KAuC2 [P4_2/mmc, No. 131], +2.4% (001) biaxial strain, out-of-plane dimension fixed / GGA-PBEsol / lowest optical phonon at the zone centre (negative if imaginary) 20.45 cm⁻¹ / mean electronic relative permittivity 4.000 / long-wavelength refractive index (mean over directions) 2.000 / birefringence (extraordinary less ordinary index) -0.322
BiSeBr [P6_3mc, No. 186], +2.25% isotropic strain within the (0001) plane / rVV10 / energy relative to the unstrained cell 5.742 meV/atom / mean in-plane stress, positive in tension 1.237 GPa
Li3Tl2Br5 [C2/m, No. 12], +1% isotropic strain within the (001) plane / optB88-vdW / volume 27.9 Å³ per atom
Ti2MoRu [Fm-3m, No. 225] / r²SCAN / volume 15.0 Å³ per atom